First-principles data

Task: estimate the DFT-r2SCAN result for monoclinic Sr3CuPtO6 (11-1) in C2/c (Sr termination above Sr and 2 O).
Answer: surface energy 1.00 J/m²

Q: What does DFT-r2SCAN give for tetragonal MgSb2O6 (110) in P42/mnm (3 O termination above Mg2Sb4O6)?
A: The surface energy is 1.44 J/m².